Computed values

- SnPtS2Se2 (P3m1): r²SCAN+D3(BJ) cell volume per atom 23 Å^3/atom